Calculated properties

compound; symmetry; case; measured; theory; result
Pt3O4; Pm-3n; -; Pt3O4 (cubic): formation enthalpy = -163 kJ/mol; r2SCAN; formation enthalpy -0.6 eV per atom
K₂AgAuTe₂ (potassium silver gold telluride); P-6m2; -; -; r2SCAN+rVV10; "mean vibrational frequency 94 cm^-1; θ_D (from mean phonon frequency) 180 K; widest phononic band gap 0 cm^-1; ZPVE 17.4 meV atom⁻¹; specific heat at constant volume at 298 K 0.230 J/(g K)"
silver gallium telluride; P-4m2; -; -; HSE06+SOC; "σ/τ at zero doping and T = 300 K 0.0012 ×10¹⁸ per Ω m s; σ/τ at zero doping and T = 600 K 0.081 ×10¹⁸ per Ω m s; σ/τ at zero doping and T = 900 K 0.48 ×10¹⁸ per Ω m s"
CaBe₂Ge₂ (calcium beryllium germanide); P4/nmm; -; -; r2SCAN; "plasma frequency ω_p 5.4 eV; root-mean-square Fermi velocity 1.16 ×10⁶ m/s; electron–phonon coupling-weighted log-average phonon energy ħω_log 24 meV; λ-weighted rms phonon frequency √⟨ω²⟩ 32 meV; electron-phonon coupling constant λ times mean square phonon energy 280 meV²; median phonon energy weighted by α²F(ω)/ω 20 meV"
PtS2; R-3m; at 300 K; -; r2SCAN+rVV10; "cutoff frequency for 50% of the phonon heat transport in 100 nm grains 96 cm^-1; cutoff frequency for 90% of the phonon heat transport in 100 nm grains 153 cm^-1"
BaPdS2; Cmcm; -; -; HSE06+SOC; "σ/τ at zero doping and T = 600 K 8.2e-05 ×10¹⁸ per Ω m s; σ/τ at zero doping and T = 900 K 0.0068 ×10¹⁸ per Ω m s"
BaSr2AlO4F; I4/mcm; at 300 K; -; r2SCAN; "single-grain lattice thermal conductivity κ_l (a axis, 100 nm grain) 2.7 W m⁻¹ K⁻¹; lattice thermal conductivity κ_L of an individual 100 nm crystallite along the b axis 2.7 W m⁻¹ K⁻¹; lattice contribution to the thermal conductivity along c within one grain of size 100 nm 2.6 W m⁻¹ K⁻¹"
La₃MnInS₇ (lanthanum manganese indium sulfide); P6₃; 600 K; -; r2SCAN; "κ_L 0.80 W m⁻¹ K⁻¹; isotopically pure lattice thermal conductivity 0.80 W m⁻¹ K⁻¹; lattice thermal conductivity at a crystallite size of 100 nm 0.69 W m⁻¹ K⁻¹; lattice thermal diffusivity (D_lat) 0.47 mm²/s; isochoric volumetric heat capacity 1.70 MJ/(m³ K); specific-heat-weighted anharmonic phonon linewidth in percent of frequency 6.9"